Computed values

We ran r2SCAN+rVV10 with HSE06 band edges on BaSiF$_6$(10-10) contacted by Ni$_2$Si(100) (remark: this method failed a lab check: a barrier's change between two metals on one substrate) and found that its barrier height Φ$_{Bn}$ is 3.78 eV and its barrier height Φ$_{Bp}$ is 6.53 eV.
When LaBi(100) on a Li$_3$Sb(110) substrate, fit 2 is calculated with r2SCAN+rVV10 (remark: this method failed a lab check: work of separation), the separation work is 0.647 J/m2.